Simulation summary

According to ωB97M-V//ωB97X-D3(BJ), gaseous Sn(OMe)3 (name: trimethoxotin) has an E(cation//cation) − E(cation//neutral) of -0.95 eV and an E(anion//anion) − E(anion//neutral) of -0.80 eV.
According to ωB97M-V//ωB97X-D3(BJ), gaseous BF3(OMe2) (name: (dimethyl ether)trifluoroboron) has a cation total energy change from the neutral's equilibrium geometry to its own (a weakly bound complex of fragments) of -1.78 eV.
According to ωB97M-V//ωB97X-D3(BJ), gaseous SiCp (name: (cyclopentadienyl)silicon) has an E(cation//cation) − E(cation//neutral) of -1.06 eV.
At the ωB97M-V//ωB97X-D3(BJ) level, gaseous TeI4 (name: tellurium tetraiodide) shows a ΔE_relax (cation, neutral geometry → rearranged cation geometry) of -0.70 eV and an E(anion//anion) − E(anion//neutral) of -1.13 eV.
At the ωB97M-V//ωB97X-D3(BJ) level, gaseous CdCl (name: cadmium monochloride) shows an E(cation//cation) − E(cation//neutral) of -0.09 eV and an E(anion//anion) − E(anion//neutral) of -0.24 eV.
At the ωB97M-V//ωB97X-D3(BJ) level, gaseous CClBr2 (name: dibromochloromethyl radical) shows an E(cation//cation) − E(cation//neutral) of -0.41 eV and an E(anion//anion) − E(anion//neutral) of -1.16 eV.
At the ωB97M-V//ωB97X-D3(BJ) level, gaseous CrMe2 (name: dimethylchromium) (remark: spin-contaminated) shows a ΔE_relax (cation, neutral geometry → rearranged cation geometry) of -1.81 eV and an E(anion//anion) − E(anion//neutral) of -0.53 eV.
At the ωB97M-V//ωB97X-D3(BJ) level, gaseous Ru(C4H6)(CO)3 (name: (butadiene)tricarbonylruthenium) shows an E(cation//cation) − E(cation//neutral) of -0.75 eV.
According to ωB97M-V//ωB97X-D3(BJ), gaseous W(OMe)3 (name: trimethoxotungsten) has an E(cation//cation) − E(cation//neutral) of -0.91 eV.
According to ωB97M-V//ωB97X-D3(BJ), gaseous Si(NEt2)(OMe)3 (name: (diethylamino)trimethoxysilane) has an E(cation//cation) − E(cation//neutral) of -0.70 eV.
At the ωB97M-V//ωB97X-D3(BJ) level, gaseous InMe(SMe) (name: (methanethiolato)(methyl)indium) shows an E(cation//cation) − E(cation//neutral) of -0.97 eV and an E(anion//anion) − E(anion//neutral) of -0.44 eV.
According to ωB97M-V//ωB97X-D3(BJ), gaseous GeH2(NMe2)2 (name: bis(dimethylamino)germane) has an E(cation//cation) − E(cation//neutral) of -0.65 eV.
At the ωB97M-V//ωB97X-D3(BJ) level, gaseous RuF (name: ruthenium monofluoride) shows an E(cation//cation) − E(cation//neutral) of -0.11 eV.
At the ωB97M-V//ωB97X-D3(BJ) level, gaseous GaMe3(NCMe) (name: (acetonitrile)trimethylgallium) shows an E(cation//cation) − E(cation//neutral) of -1.03 eV.
At the ωB97M-V//ωB97X-D3(BJ) level, gaseous ZnF(acac) (name: (acetylacetonato)fluorozinc) shows an E(cation//cation) − E(cation//neutral) of -0.40 eV and an E(anion//anion) − E(anion//neutral) of -0.26 eV.
According to ωB97M-V//ωB97X-D3(BJ), gaseous ZnHPh (name: hydrido(phenyl)zinc) has an E(cation//cation) − E(cation//neutral) of -0.20 eV.
At the ωB97M-V//ωB97X-D3(BJ) level, gaseous SnS2 (name: tin disulfide) shows an E(cation//cation) − E(cation//neutral) of -0.09 eV and an E(anion//anion) − E(anion//neutral) of -1.29 eV.
At the ωB97M-V//ωB97X-D3(BJ) level, gaseous OsH3 (name: osmium trihydride) shows an E(cation//cation) − E(cation//neutral) of -0.28 eV.
According to ωB97M-V//ωB97X-D3(BJ), gaseous SiHCl2I (name: dichloroiodosilane) has an E(cation//cation) − E(cation//neutral) of -0.37 eV.
According to ωB97M-V//ωB97X-D3(BJ), gaseous GaMe(NMe2)2 (name: bis(dimethylamido)(methyl)gallium) has an E(cation//cation) − E(cation//neutral) of -0.33 eV.
At the ωB97M-V//ωB97X-D3(BJ) level, gaseous C2F (name: fluoroethynyl radical) shows an E(cation//cation) − E(cation//neutral) of -0.35 eV and an E(anion//anion) − E(anion//neutral) of -0.21 eV.
At the ωB97M-V//ωB97X-D3(BJ) level, gaseous SnCl2(OH)2 (name: dichlorodihydroxotin) shows an E(cation//cation) − E(cation//neutral) of -1.12 eV and an E(anion//anion) − E(anion//neutral) of -1.35 eV.
According to ωB97M-V//ωB97X-D3(BJ), gaseous POBr2 (name: dibromooxophosphorus) has an E(cation//cation) − E(cation//neutral) of -1.10 eV and an E(anion//anion) − E(anion//neutral) of -0.91 eV.
At the ωB97M-V//ωB97X-D3(BJ) level, gaseous GeCl3(NH2) (name: aminotrichlorogermane) shows an E(cation//cation) − E(cation//neutral) of -0.87 eV.
At the ωB97M-V//ωB97X-D3(BJ) level, gaseous SiF3(NHtBu) (name: (tert-butylamino)trifluorosilane) shows an E(cation//cation) − E(cation//neutral) of -0.58 eV.
According to ωB97M-V//ωB97X-D3(BJ), gaseous Al2Cl6 (name: aluminium trichloride dimer) has an E(cation//cation) − E(cation//neutral) of -0.90 eV.
At the ωB97M-V//ωB97X-D3(BJ) level, gaseous Ru(PF3)4 (name: tetrakis(trifluorophosphine)ruthenium) shows an E(cation//cation) − E(cation//neutral) of -1.14 eV and an E(anion//anion) − E(anion//neutral) of -0.99 eV.
At the ωB97M-V//ωB97X-D3(BJ) level, gaseous Ru(allyl)2 (name: bis(allyl)ruthenium) (remark: a ground state's spin is unsure) shows an E(cation//cation) − E(cation//neutral) of -0.53 eV.
According to ωB97M-V//ωB97X-D3(BJ), gaseous SiH(SiH3)2 (name: hydridobis(silyl)silicon) has an E(cation//cation) − E(cation//neutral) of -0.61 eV and an E(anion//anion) − E(anion//neutral) of -0.73 eV.
According to ωB97M-V//ωB97X-D3(BJ), gaseous Al(tBu)3 (name: tris(tert-butyl)aluminium) has an E(cation//cation) − E(cation//neutral) of -0.73 eV.
According to ωB97M-V//ωB97X-D3(BJ), gaseous RhI2 (name: rhodium diiodide) (remark: a ground state's spin is unsure) has a ΔE_relax (cation, neutral geometry → rearranged cation geometry) of -0.53 eV and an E(anion//anion) − E(anion//neutral) of -0.12 eV.
At the ωB97M-V//ωB97X-D3(BJ) level, gaseous InMe2(nBu) (name: butyldimethylindium) shows an E(cation//cation) − E(cation//neutral) of -1.08 eV.